Formula; Case; Functional; Remark; In Bader charge (ground state) [e]; Final-state partial charge on In from Bader analysis, including the charge of the core hole [e]; Highest minus lowest initial-state In 3d5/2 core-level shift (CLS) among like atoms [eV]
bare bixbyite In2O3(111); "surface In atom (bonded to 5 O, and to O of the adsorbate; 1.0 Å below the adsorbate-free surface's top heavy atom; one of 3 alike) beside reacted H2O2 (split into HO2 (on In) and H (on O)), coverage 0.56 per nm²"; r2SCAN on r2SCAN+rVV10 geometries; other products may be lower; 1.94; 2.35; 0.23